crystal; system; method; remark; result
an O vacancy with added H near the interface of amorphous HfO2 on amorphous SiO2; 1.2 Å into the amorphous HfO2 from interface 1; TASK; "one site in one model; a metastable level in HSE06; the glass itself may hold the carrier; includes a wider rearrangement of the stack; its rebonding leaves an atom further out short of a bond; its depth differs with its charge; the same calculation in HSE06 missed its lab check"; transition level above valence band of amorphous HfO2 (0/-1) 4.42 eV
interstitial-type H defect near the boundary of non-crystalline HfO₂ on non-crystalline Al₂O₃; 0.8 Å into the amorphous Al2O3 from interface 2, bonded to 1 O at charge +1, bonded to 2 Hf at charge -1; DFT (r2SCAN); "one site in one model; not converged with the cell's size; its depth differs with its charge; the same calculation in HSE06 missed its lab check"; transition level above valence band of amorphous HfO2 (+1/-1) 2.53 eV